First-principles data

GFN1-xTB (tight binding) gives wurtzite boron nitride (remark: doubtful) a m_e* of 1.34 m_e.
r2SCAN0 gives ordered TiPtGe0.5Si0.5 (P-4m2, tetragonal) ([001], [110] shear strain component = +2.25%) a theoretical minimum direct energy gap of 2.482 eV.